Calculated properties

transition-state theory on rev-vdW-DF2//r²SCAN+rVV10 run on methylated amorphous SiO2 (a model of SiOCH), with 2.8 Si-CH3 and 1.4 OH per nm², carrying the product of O-H* + Ru(PhEt)(Et-chd) → O-Ru(PhEt)(Et-chd·H)*, H2 adsorbed, A = 1.45 nm², P = 10 Pa (remark: not checked against measurements; one patch of a glass that a learned potential made; the slab may have a lower form) finished: log10 θ_mol,eq (fractional, non-reactive) at 250 °C = -6.8
PBE0-D3(BJ)//ωB97X-D3(BJ) run on reactant complex (RC) for the addition reaction MoO2F2 + HCHO → Mo(HCOO)(OH)F2 in the gas phase, spin singlet (remark: not checked against measurements) finished: H − H(separated reactants) at 298 K = -39.3 kJ/mol